Computed values

gaseous FeI2(CO)2⁺ (quartet, rearranged, cation of: dicarbonyldiiodoiron) was studied in ωB97X-D3(BJ), where its shortest d(Fe–I) equals 2.491 angstrom and its shortest d(Fe–C) equals 2.139 angstrom.
gaseous FeI2(CO)4⁻ (doublet, anion of: tetracarbonyldiiodoiron) was studied in ωB97X-D3(BJ), where its length of the shortest bond between central Fe and ligand I equals 2.935 angstrom, its longest Fe–I distance from the central atom to a ligand equals 3.105 angstrom, its r(Fe-C) (center to ligand) equals 1.856 angstrom, its smallest C–Fe–C bond angle equals 90 degrees, its widest C–Fe–C angle equals 179 degrees and its θ_min(C–Fe–I) equals 89 degrees.